Calculated properties

Q: What does DFT (r2SCAN) give for CuGa4IrY2 [Amm2]?
A: The L* value is 77, the redness (a*) is -1, the color parameter b* is 6 and the chroma in the CIE L*a*b* colour space is 6.

Task: estimate the DFT (r2SCAN) result for Pr2Ti2O7 [P21].
Answer: effective electron mass in the a direction 1.2 m_e and b-axis electron effective mass 2.2 m_e

Q: What does r2SCAN shifted to the HSE06 gap give for Nb2O5 [P1]?
A: The absorption threshold for vertical transitions at α = 1 μm⁻¹ is 4.21 eV, the theoretical absorption edge offset above Eg is 1.16 eV, the absorption threshold for vertical transitions at α = 10 μm⁻¹ is 4.70 eV, the direct absorption coefficient at 589 nm is 0.00 per μm and the limiting efficiency of a 0.5-micrometre-thick solar cell based on the direct absorption spectrum is 0.1 %.

Q: What does DFT (r2SCAN) give for CoVZr [Amm2]?
A: The plasma frequency is 1.40 eV, the root mean square (RMS) electron velocity on the Fermi surface is 1.22 ×10⁵ m/s, the λ × ρ0 is 34.3 ×10⁻¹⁶ Ω m², the min. plasma freq. is 1.21 eV, the highest plasma frequency ωp in any direction is 1.62 eV and the product of bulk resistivity and mean free path (ρ0λ) along the optimal axis is 28.0 ×10⁻¹⁶ Ω m².

Q: What does DFT (r2SCAN) give for Heusler Au2InU?
A: The ε2 at 3 eV excluding the intraband (Drude) term is 9.3 and the ε2 at 5 eV excluding the intraband (Drude) term is 7.6.

Task: estimate the r2SCAN+rVV10 result for K2PdTe2 [Immm].
Answer: electron density-of-states effective mass 2.0 m_e, effective conduction band density of states (300 K) 7.1e+19 cm^-3, energy separation to the next conduction band 2.60 eV, mh* 0.57 m_e, density-of-states mass md* for holes 2.1 m_e and effective density of states for holes at T = 300 K 7.7e+19 cm^-3

Task: estimate the DFT (r2SCAN) result for Au2Nb2Pt [Immm].
Answer: interband ε2 averaged over 800–2500 nm 43

Q: What does DFT (r2SCAN) give for In2S4Sc [Imma]?
A: The bare conduction-electron plasma energy Ep is 2.92 eV, the lowest plasmon energy is 16.68 eV, the opaque-surface solar absorptance α_sol is 72 %, the fraction of daylight transmitted by a 10-nm-thick film is 86 %, the bandwidth of hyperbolic dispersion is 0.00 eV and the interband ε2 averaged over 800–2500 nm is 3.9.

Q: What does r2SCAN+rVV10 give for Li2Tl3Br5 [Immm]?
A: The splitting of the top two valence bands is 0.07 eV.

Q: What does DFT (r2SCAN) give for In2Pt4Sr3 [C2/m]?
A: The average volume of strontium atoms by Bader partitioning is 19.7 Å3, the average volume of platinum atoms by Bader partitioning is 29.1 Å3 and the average volume of indium atoms by Bader partitioning is 23.6 Å3.

Q: What does r2SCAN+rVV10 give for AgBr5CdK2 [Cmc2_1]?
A: The E_hull is 26 meV/atom, the energy of cohesion is 2.84 eV atom⁻¹ and the density is 4.36 g/cm3.

Q: What does DFT (r2SCAN) give for Co2CuHf4Ir [R-3m]?
A: The logarithmic derivative of the magnetic moment with respect to volume is 1.62 and the bulk modulus (K) is 163 GPa.

Q: What does DFT (r2SCAN) give for CoCuGe2Y [I-4m2]?
A: The plasma frequency is 4.46 eV, the root mean square (RMS) electron velocity on the Fermi surface is 6.49 ×10⁵ m/s, the λ × ρ0 is 17.4 ×10⁻¹⁶ Ω m², the min. plasma freq. is 4.24 eV, the highest plasma frequency ωp in any direction is 4.86 eV and the product of bulk resistivity and mean free path (ρ0λ) along the optimal axis is 14.2 ×10⁻¹⁶ Ω m².

Task: estimate the r2SCAN+rVV10 result for C21H30CuF6Sb [R3].
Answer: avg. Bader charge (Cu) 0.64 e, avg. Bader charge (C) -0.04 e, avg. Bader charge (Sb) 3.39 e, avg. Bader charge (H) 0.04 e and avg. Bader charge (F) -0.73 e

Task: estimate the DFT (r2SCAN) result for GaNi6Pt5 [Immm].
Answer: average volume of nickel atoms by Bader partitioning 10.2 Å3, average volume of platinum atoms by Bader partitioning 16.6 Å3 and average volume of gallium atoms by Bader partitioning 10.9 Å3

Q: What does r2SCAN+rVV10 give for BClSe [C2/m]?
A: The splitting of the top two valence bands is 0.07 eV.